{"formula": "zincblende CdS", "sg": "F-43m", "case": "interstitial O (O_i)", "xc": "HSE06 hybrid DFT", "shortest O–S bond length, q = +1 [Å]": 1.56, "shortest O–S bond length, q = 0 [Å]": 1.62}